Simulation summary

formula & case & theory & remark & 0 K thermochemical threshold energy [eV] \\
\hline
gas-phase dissociative ionization e⁻ + InMe2I → InMe2 + I⁺ + 2 e⁻ & - & PBE0-D3(BJ)//ωB97X-D3(BJ) & not checked against measurements & 13.55 \\
gas-phase dissociative electron attachment e⁻ + GeH3(NEtMe) → GeH2(NEtMe)⁻ + H & - & r2SCAN-D4//ωB97X-D3(BJ) & not checked against measurements & 1.73 \\
the gas-phase dissociative electron attachment e⁻ + ZrCl(NMe2) → Zr(NMe2)⁻ + Cl & - & CCSD(T)//ωB97X-D3(BJ) & not checked against measurements; a ground state's spin is unsure & 4.66 \\
gas-phase ion-pair formation e⁻ + Ti(OMe) → Ti⁺ + OCH3⁻ + e⁻ & - & r2SCAN-D4//ωB97X-D3(BJ) & not checked against measurements; a ground state's spin is unsure & 9.25 \\
O-loss channel forming LuCl⁻ in DEA to gaseous LuOCl & - & B2GP-PLYP-D3(BJ)//ωB97X-D3(BJ) & not checked against measurements & 5.26 \\
gas-phase dissociative ionization e⁻ + ZnMe(OH) → Zn(OH)⁺ + CH3 + 2 e⁻ & - & ωB97M-V//ωB97X-D3(BJ) & not checked against measurements & 11.91 \\
gas-phase ion-pair formation e⁻ + Co(tBu-dad) → Co⁺ + tBu-dad⁻ + e⁻ & tBu-dad: 1,4-di-tert-butyl-1,4-diazabutadiene & r2SCAN-D4//ωB97X-D3(BJ) & not checked against measurements; a ground state's spin is unsure & 9.90 \\
the gas-phase dissociative electron attachment e⁻ + Cu(NHMe) → Cu⁻ + NHMe & - & CCSD(T)//ωB97X-D3(BJ) & not checked against measurements & 1.09 \\
gas-phase dissociative ionization e⁻ + Ti(OEt)3 → Ti(OEt)2⁺ + OEt + 2 e⁻ & - & ωB97M-V//ωB97X-D3(BJ) & not checked against measurements; a structure keeps a stray imaginary mode & 10.76 \\
gas-phase dissociative ionization e⁻ + Ge(CH2SiMe3)Cl3 → Ge(CH2SiMe3)Cl2⁺ + Cl + 2 e⁻ & - & B2GP-PLYP-D3(BJ)//ωB97X-D3(BJ) & not checked against measurements & 11.10 \\
gas-phase dissociative ionization e⁻ + BH2Me → BHMe⁺ + H + 2 e⁻ & - & r2SCAN-D4//ωB97X-D3(BJ) & not checked against measurements & 11.35 \\
Mn(CO)4⁻ formation by electron attachment to gas-phase MnH(CO)4 with loss of a neutral hydrogen atom & - & r2SCAN-D4//ωB97X-D3(BJ) & not checked against measurements; the double hybrid and the other functionals disagree & 0.19 \\
gas-phase ion-pair formation e⁻ + Hdmap → CH2NMe2⁺ + CH3CHOH⁻ + e⁻ & parent molecule: 1-dimethylamino-2-propanol & r2SCAN-D4//ωB97X-D3(BJ) & not checked against measurements & 9.16 \\
gas-phase dissociative electron attachment e⁻ + PhCN → Ph⁻ + CN & parent molecule: benzonitrile & CCSD(T)//ωB97X-D3(BJ) & not checked against measurements & 4.62 \\
InH$_{3}$⁻ + InH$_{3}$ product channel of electron attachment to [InH$_{3}$]2 in the gas phase & - & ωB97M-V//ωB97X-D3(BJ) & not checked against measurements & 0.38 \\
gas-phase reaction e + TaO(OH)$_{3}$ → Ta(OH)$_{3}$ + O⁺ + 2e & - & ωB97M-V//ωB97X-D3(BJ) & not checked against measurements & 21.69 \\
gas-phase DI channel e⁻ + InCl$_{2}$Br → 2e⁻ + InCl$_{2}$⁺ + Br & - & CCSD(T)//ωB97X-D3(BJ) & not checked against measurements & 11.31 \\
electron-induced ion-pair dissociation of gaseous TeH(SiH$_{3}$) into SiH$_{3}$⁺ and TeH⁻ & - & ωB97M-V//ωB97X-D3(BJ) & not checked against measurements & 8.63 \\
production of O$_{2}$CH⁻ plus Ga(O$_{2}$CH) by dissociative attachment of a free electron to vapor-phase Ga(O$_{2}$CH)$_{2}$ & - & r2SCAN-D4//ωB97X-D3(BJ) & not checked against measurements & -0.88 \\
gas-phase ion-pair formation e⁻ + BMe2F → BMeF⁺ + CH3⁻ + e⁻ & - & r2SCAN-D4//ωB97X-D3(BJ) & not checked against measurements & 11.36 \\
gas-phase ion-pair formation e⁻ + Si(OMe)3(OiPr) → Si(OMe)3⁻ + OiPr⁺ (rearranged) + e⁻ & - & B2GP-PLYP-D3(BJ)//ωB97X-D3(BJ) & not checked against measurements & 9.72 \\
the gas-phase ion-pair formation e⁻ + In(CH2Ph)Cl2 → In(CH2Ph)Cl⁺ + Cl⁻ + e⁻ & - & PBE0-D3(BJ)//ωB97X-D3(BJ) & not checked against measurements & 6.97 \\
gas-phase DI process e⁻ + RhCl(OH) → 2e⁻ + RhCl⁺ + OH & - & ωB97M-V//ωB97X-D3(BJ) & not checked against measurements & 11.93 \\
the gas-phase ion-pair formation e⁻ + GeFBr → GeF⁺ + Br⁻ + e⁻ & - & PBE0-D3(BJ)//ωB97X-D3(BJ) & not checked against measurements & 7.94 \\
gas-phase dissociative ionization e⁻ + EtOH → CH3CHOH⁺ + H + 2 e⁻ & parent molecule: ethanol & ωB97M-V//ωB97X-D3(BJ) & - & 10.60 \\
gas-phase dissociative ionization e⁻ + SiMe2F(NHSiMe3) → SiMe2F⁺ + NHSiMe3 + 2 e⁻ & - & r2SCAN-D4//ωB97X-D3(BJ) & not checked against measurements & 11.67 \\
gas-phase DI process e⁻ + Ni(CO)(N$_{2}$) → 2e⁻ + Ni(N$_{2}$)⁺ + CO & - & CCSD(T)//ωB97X-D3(BJ) & not checked against measurements; a large triples correction & 9.55 \\
gas-phase ion-pair formation e⁻ + nBu → CH3CH2CH2CH⁺ (rearranged) + H⁻ + e⁻ & parent molecule: butyl radical & r2SCAN-D4//ωB97X-D3(BJ) & not checked against measurements & 10.05 \\
gas-phase dissociative electron attachment e⁻ + SiMe(NH2) → SiMe⁻ + NH2 & - & ωB97M-V//ωB97X-D3(BJ) & not checked against measurements & 3.88 \\
electron-attachment-induced SH loss from gas-phase La(SH)$_{2}$ giving La(SH)⁻ & - & PBE0-D3(BJ)//ωB97X-D3(BJ) & not checked against measurements & 2.94 \\
the gas-phase dissociative ionization e⁻ + MoCp(NH2)2 → MoCp(NH2)⁺ + NH2 + 2 e⁻ & - & r2SCAN-D4//ωB97X-D3(BJ) & not checked against measurements; a ground state's spin is unsure & 9.05 \\
the gas-phase dissociative ionization e⁻ + Mo(iPrCp)H → Mo(iPrCp)⁺ (rearranged) + H + 2 e⁻ & - & r2SCAN-D4//ωB97X-D3(BJ) & not checked against measurements; a ground state's spin is unsure & 8.66 \\